Ag2CdSSe3Sn (space group Pm) / r2SCAN / highest zone-centre vibration of the computed cell 258.8 cm⁻¹ / energy of mixing from Ag2CdSnS4 and Ag2CdSnSe4 in the Pm structure 20.24 meV/atom
Al2GaV3Zn6 (space group C2/m), ε_biax = -0.75% in the (001) plane / HSE06 / density of states within about 0.4 eV of the Fermi level 0.232 states/eV per atom / energy relative to the unstrained cell 1.337 meV/atom / mean in-plane stress, positive in tension -2.144 GPa
MgCd2S2Te (space group P3m1), +1.5% biaxial strain in the (0001) plane / SevenNet-l3i5 (machine-learned potential) / lowest optical phonon at the zone centre (negative if imaginary) 35.92 cm⁻¹
Nb2Pt (space group I4/mcm), at a pressure of 9 GPa / HSE06 / calculated band gap 0.00 eV; vs experiment: Nb2Pt (P42/mnm) at ambient pressure: band gap 0 eV (a metal, no gap)
InAl3P3Sb (space group P3m1) / rev-vdW-DF2 / lowest optical phonon at the zone centre (negative if imaginary) 48.18 cm⁻¹
Ba2SrCaCd (space group P4/mmm) / vdW-DF-cx / density of states within about 0.2 eV of the Fermi level 0.962 states/eV per atom
AlAu2Cu (space group Cmmm) / PET-OMat-S (machine-learned potential) / bulk modulus 129 GPa
CdO6Sn2Sr (space group R3) / PBEsol (remark: doubtful) / hole mass (harmonic mean over directions) 2.167 m_e